Calculated properties

CoIr2In3 in P-3m1 by HSE06 hybrid DFT -> density of states within about 0.2 eV of the Fermi level 0.297 states/eV per atom, spin polarisation near the Fermi level 29.29 %, largest spin moment on one atom 1.794 μB
TiRu3 in I4/mmm, in the TiAl3 lattice by TM -> density of states within about 0.2 eV of the Fermi level 1.336 states/eV per atom, mean Fermi velocity 2.934 10⁵ m/s
fcc elemental iron in Fm-3m, uniaxial strain ∥ [110]: -1% by MS-B86bl -> density of states within about 0.2 eV of the Fermi level 0.910 states/eV per atom, mean Fermi velocity 4.067 10⁵ m/s, spin polarisation near the Fermi level -56.61 %, largest spin moment on one atom 2.661 μB, energy relative to the unstrained cell -28.97 meV/atom, uniaxial stress, positive in tension 9.053 GPa [expt.: unstrained Fe (fcc, Fm-3m): ordered moment 0.7 μB (for Fe, metastable fcc phase)]
PbAl2SnO6 in P4/mmm by DFT (PBEsol) -> density of states within about 0.2 eV of the Fermi level 0.243 states/eV per atom
LaCdGa in P63/mmc by OFR2 -> density of states within about 0.2 eV of the Fermi level 0.630 states/eV per atom
RbAg3F6 in Cmmm, in the KAg3F6 lattice by DFT (PBEsol) -> density of states within about 0.2 eV of the Fermi level 0.411 states/eV per atom
Ag3InSe2 in R32 by HSE06 hybrid DFT -> density of states within about 0.2 eV of the Fermi level 0.057 states/eV per atom
MoCr3 in Cmcm by DFT (PBEsol) -> density of states within about 0.2 eV of the Fermi level 0.769 states/eV per atom
MnTe (manganese monotelluride) in P4_2/mnm by DFT (PBEsol) (remark: not the ground state) -> density of states within about 0.2 eV of the Fermi level 0.534 states/eV per atom, spin polarisation near the Fermi level -55.54 %, largest spin moment on one atom 4.270 μB [expt.: MnTe (NiAs type, P63/mmc): ordered moment 5 μB (for Mn)]
FeCo2Ga in P4/mmm by OFR2 -> density of states within about 0.2 eV of the Fermi level 0.359 states/eV per atom, mean Fermi velocity 4.297 10⁵ m/s, spin polarisation near the Fermi level 29.34 %, largest spin moment on one atom 2.777 μB
PtNi2Ge4 in R-3m, ε_biax = +2.4% in the (0001) plane by DFT (PBEsol) -> density of states within about 0.2 eV of the Fermi level 0.350 states/eV per atom, energy relative to the unstrained cell 13.75 meV/atom, mean in-plane stress, positive in tension 5.946 GPa
CuIn5 in P4/mmm by vdW-DF3-opt1 (remark: doubtful) -> density of states within about 0.2 eV of the Fermi level 0.431 states/eV per atom
Co3Si in P6_3/mmc, uniaxial strain ∥ [0001]: +2% by AM05 -> density of states within about 0.2 eV of the Fermi level 1.174 states/eV per atom
Ru3Ge in P6_3/mmc by r2SCAN meta-GGA -> density of states within about 0.2 eV of the Fermi level 1.434 states/eV per atom
Zr6CrSb2 in P-62m, uniaxially strained by -1.5% along [1-100], zero transverse strain by MVS -> density of states within about 0.2 eV of the Fermi level 0.847 states/eV per atom
HfPd2In in P4/mmm, uniaxial strain ∥ [100]: -0.75% by DFT-LDA -> density of states within about 0.2 eV of the Fermi level 0.502 states/eV per atom, mean Fermi velocity 4.114 10⁵ m/s, energy relative to the unstrained cell 0.280 meV/atom, uniaxial stress, positive in tension -0.610 GPa
Ba2IrZnO6 in Fm-3m by WC -> density of states within about 0.2 eV of the Fermi level 0.453 states/eV per atom, spin polarisation near the Fermi level 25.26 %, largest spin moment on one atom 1.170 μB
CdCu2ZnO4 in Cmmm by DFT (PBEsol) -> density of states within about 0.2 eV of the Fermi level 0.430 states/eV per atom
FePd3Cu in Cmcm by r2SCAN meta-GGA -> density of states within about 0.2 eV of the Fermi level 0.453 states/eV per atom, spin polarisation near the Fermi level -41.76 %, largest spin moment on one atom 3.516 μB
rock-salt thorium monosulphide by DFT-LDA -> density of states within about 0.2 eV of the Fermi level 0.642 states/eV per atom
La2Pt2CuAuZn4 in P-4m2 by mBEEF -> density of states within about 0.2 eV of the Fermi level 0.534 states/eV per atom
TiMo5Ge2 in P-4m2 by r2SCAN meta-GGA -> density of states within about 0.2 eV of the Fermi level 0.449 states/eV per atom
BiRuO3 in Pm-3m by r2SCAN meta-GGA -> density of states within about 0.2 eV of the Fermi level 0.582 states/eV per atom, spin polarisation near the Fermi level -73.60 %, largest spin moment on one atom 0.864 μB
ZnInF6 in R-3, uniaxially strained by +2.4% along [0001], zero transverse strain by DFT (PBEsol) -> density of states within about 0.2 eV of the Fermi level 1.071 states/eV per atom, energy relative to the unstrained cell 0.642 meV/atom, uniaxial stress, positive in tension 1.518 GPa
La2Cu3Al4Ge in P-4m2 by r2SCAN meta-GGA -> density of states within about 0.2 eV of the Fermi level 0.380 states/eV per atom
SrPtAg4 in P-6m2 by HSE06 hybrid DFT -> density of states within about 0.2 eV of the Fermi level 0.229 states/eV per atom
YCu2Al3 in P6/mmm by r2SCAN+SOC -> density of states within about 0.2 eV of the Fermi level 0.236 states/eV per atom
L12 NbRu3 in Pm-3m, uniaxial strain ∥ [110]: +2.4% by DFT (PBEsol) -> density of states within about 0.2 eV of the Fermi level 1.137 states/eV per atom, mean Fermi velocity 4.659 10⁵ m/s, uniaxial stress, positive in tension 7.870 GPa
NbV3Mo2Si2 in Pmm2, uniaxial strain ∥ [010]: +1% by r2SCAN+SOC -> density of states within about 0.2 eV of the Fermi level 0.611 states/eV per atom
Ta2MoSe4Te2 in P3m1, +3% biaxial strain in the (0001) plane by optB88-vdW -> density of states within about 0.2 eV of the Fermi level 0.738 states/eV per atom
PrNi5 in P6/mmm, ε_biax = +2.4% in the (0001) plane by DFT (PBEsol) (remark: doubtful: the cells may differ in a second way, such as a distortion that only some of them made, so their differences needn't come from the stated change) -> density of states within about 0.2 eV of the Fermi level 2.513 states/eV per atom
Ta3Ag2 in I4/mmm by LDA+SOC -> density of states within about 0.2 eV of the Fermi level 0.663 states/eV per atom